Computed values

| formula | symmetry | system | method | remark | result |
|---|---|---|---|---|---|
| HfMn<sub>2</sub>S<sub>8</sub>Zr<sub>2</sub> | C2/m | - | GAM | - | enthalpy of formation -1.00 eV/atom |
| As<sub>2</sub>CuU | P4/nmm | (100) facet, 7.8 Å thin film | DFT-LDA | doubtful: it includes the strain energy of another functional's geometry | γ<sub>surf</sub> 1.47 J m-2 |
| InNp<sub>2</sub>Rh<sub>2</sub> | P4/mbm | - | r²SCAN | - | electronic density of states near the Fermi level (within about 0.2 eV) 1.316 states/eV per atom; near-E<sub>F</sub> spin polarization 60.00 %; largest single-site spin moment (m<sub>max</sub>) 3.521 μB |
| Cs<sub>2</sub>F<sub>4</sub>O<sub>2</sub>Te | C2/m | (010) facet, 6.3 Å thin film | GGA-PBEsol | - | γ<sub>surf</sub> 0.20 J m-2 |
| ZnBi2MnO6 | R3 | - | r²SCAN | - | largest single-site spin moment (m<sub>max</sub>) 2.621 μB |
| BaS2 | C2/c | - | GGA-PBEsol | - | one-third of the trace of the high-frequency dielectric tensor 5.516; mean long-wavelength refractive index 2.349 |
| Cd<sub>2</sub>GaLiS<sub>4</sub> | I-42m | - | r²SCAN | - | hole eff. mass (directional harmonic avg.) 0.525 m_e; G<sub>Hill</sub> 19.65 GPa; VRH-averaged elastic modulus E 52.44 GPa; C11 68.81 GPa; C12 41.07 GPa; C13 46.94 GPa |
| STe<sub>2</sub>Zn<sub>3</sub> | Cc | - | Stillinger-Weber (force field) | - | G<sub>Hill</sub> 31.97 GPa; VRH-averaged elastic modulus E 85.14 GPa; maximum phonon frequency at Γ (simulation cell) 426.4 1/cm; Voigt-Reuss-Hill Poisson ratio ν<sub>VRH</sub> 0.332; speed of sound (longitudinal, polycrystalline) 4.912 km/s; polycrystalline transverse sound velocity 2.465 km/s |
| S<sub>4</sub>SbSc<sub>4</sub> | C2/m | - | DFT-LDA | - | calculated electronic band gap 0.00 eV |
| Pt<sub>5</sub>W | Cmmm | (100) facet, 5.8 Å thin film | r²SCAN | - | electronic density of states near the Fermi level (within about 0.2 eV) 0.907 states/eV per atom |
| ordered Sn<sub>0.5</sub>Ge<sub>0.1</sub>Si<sub>0.4</sub> | Cm | neutral Ge antisite on the Si site (Ge<sub>Si</sub>) (next to 4 Sn), 30-atom simulation cell, with respect to the elemental phases | SOGGA | - | ΔE<sub>f</sub> -0.20 eV |
| CaLa<sub>5</sub> | P4/mmm | substitutional Hf on the Ca site (Hf<sub>Ca</sub>), site fraction 1/4 | r²SCAN | - | electronic density of states near the Fermi level (within about 0.4 eV) 1.400 states/eV per atom |
| IrCoGa2 | P4/mmm | (110) surface, 8.3 Å film | HSE | - | calculated electronic band gap 0.00 eV |
| AlO<sub>4</sub>Pt | I4<sub>1</sub>md | substitutional S on the O site (S<sub>O</sub>) (next to 2 Al and 1 Pt), site fraction 1/16 | GGA-PBEsol | - | energy of substitution 3.20 eV |
| ScNi4Ga | Cmmm | - | optPBE-vdW | - | electronic density of states near the Fermi level (within about 0.4 eV) 0.682 states/eV per atom |
| BaInP | P4/nmm | (110) facet, 9.6 Å thin film | r²SCAN | - | nearest-neighbor distance averaged over all atoms 2.709 Å; separation of the film's two opposite outermost atomic planes 6.520 Å; smallest interatomic separation 2.448 Å |